Q: What does TASK give for a near-interface Ge vacancy in pseudomorphic Ge on Si(001) (0.7 Å into the Ge from interface 1, at a site bonded to 2 Ge + 2 Si) (remark: one site in one model; one charge is only metastable; the same calculation in HSE06 missed its lab check)?
A: The thermodynamic charge-state transition energy (0/-1) from the top of the germanium valence band is -0.10 eV.